Simulation summary

With a mean-field microkinetic model on r2SCAN+rVV10//rev-vdW-DF2 (worse than guessing on published processes), we obtain for thermal ALD of Ir on Ir(111) from Ir(CH2CHCH2)3, then N2H4 (doses: 10 Pa for 2 s then 100 Pa for 10 s, with 5 s purges) (remark: this model missed its lab check; the precursor already loosens a ligand as it lands; the model has no sink for the precursor's carbon, so any that stays limits growth; unlimited, CVD-like growth from an endless supply of gas, with solid C favoured) a net Ir growth per cycle (400 °C) of 3.7 atoms/nm².